{"formula": "Cu2AgVTe4", "sg": "P-42m", "xc": "TM", "remark": "doubtful: the cell and its end members may not have kept one structure", "mixing energy relative to Cu₃VTe₄ and Ag₃VTe₄ in the P4̄3m structure [meV/atom]": -6.331}